Computed values

MACE-MPA-0 (machine-learned potential) predicts that a neutral Al vacancy (site 4 of 4) in Al4GaIn2P7 (space group Cm) (vs. pure elements, 28 atoms/cell) has a ΔE_f of 3.5 eV. GGA-PBEsol predicts that FePtNi3 (space group Cm) has a lattice parameter a of 4.472 Å, a unit-cell edge length b of 2.584 Å, a c-axis lattice parameter of 10.32 Å, a crystallographic density D_x of 12.01 g/cm3, a mean nearest-neighbour distance of 2.472 Å and an average bond length from Ni to its 12 closest atoms of 2.534 Å. HSE predicts that a (100)-oriented NiCo2Fe2 surface (space group I4mm) (6.1 Å thick layer) has a theoretical energy gap of 0.0 eV. GGA-PBEsol gives Nb3TaRu4C6 (space group P1) an enthalpy of formation of -0.2 eV atom⁻¹. SOGGA11 predicts that CrB-type NbB has an electronic density of states near the Fermi level (within about 0.4 eV) of 0.247 states/eV per atom. HSE predicts that a (110)-oriented ZnIr2Hf surface (space group Fm-3m) (6.6 Å thick layer) (remark: doubtful: it includes the strain energy of another functional's geometry) has a surface energy of 2.4 J/m². MACE-MPA-0 (machine-learned potential) gives a neutral Hf vacancy (3-fold site) in Hf4SiC2 (space group P21/m) (vs. pure elements, 28 atoms/cell) a ΔE_f of 4.3 eV. HSE predicts that Co2LaBaO5 (space group P4/mmm) has an electronic density of states near the Fermi level (within about 0.4 eV) of 0.056 states/eV per atom, a spin polarization P close to the Fermi level of 7.88 % and a highest spin magnetic moment among all atomic sites of 2.841 Bohr magnetons. GGA-PBEsol gives a neutral Mo-on-Si antisite defect (next to 10 Mo) in Mo10Si5P (space group C2) (vs. pure elements, 32 atoms/cell) a ΔE_f of 2.0 eV. vdW-DF-cx gives a (100)-oriented Al4Ag5 surface (space group I4/mmm) (8.7 Å thick layer) (remark: doubtful) a WF of 4.0 eV. GGA-PBEsol gives a (100)-oriented Ti2HfSiO8 surface (space group Cmm2) (9.6 Å thick layer) a surface energy of 0.9 J/m². GGA-PBEsol gives Rh substituting for Zn in orthorhombic ZnSiN2 (space group Pna21) (1 in 8) a net magnetic moment of the simulation cell (spin only) of 3 Bohr magnetons and a highest spin magnetic moment among all atomic sites of 1.588 Bohr magnetons.